Simulation summary

| Formula | Space group | System | Theory | Remark | Result |
|---|---|---|---|---|---|
| diamond cubic Si | Fd-3m | (Au_Si–F_i) defect complex, charge 0, spin 1, about Cs symmetry, nucleus: Si with 4 Si at 2.36 Å, 3.71 Å from the atom with the most spin, mean of 4 alike | DD-PBE0 on HSE06 geometries | the ground state is unsure | spin density integrated over the atom's Voronoi cell 0.023 electrons |
| 4H-SiC | P63mc | vacancy of C next to a vacancy of Si, 4H polytype, charge +1, spin 3/2, on the hexagonal site of C and the hexagonal site of Si, about C3v symmetry, nucleus: Si with 4 C at 1.84 to 1.90 Å, 1.84 Å from the atom with the most spin, mean of 6 alike | DFT-HSE06 | a state with opposed spins is lower; not HSE06's ground state | spin density integrated over the atom's Voronoi cell 0.012 electrons; atomic s spin population ρs (PAW sphere) -0.004 electrons; p-projected spin magnetization within the atom's PAW sphere -0.008 electrons; Nd↑ − Nd↓ in the atom's PAW sphere 0.012 electrons |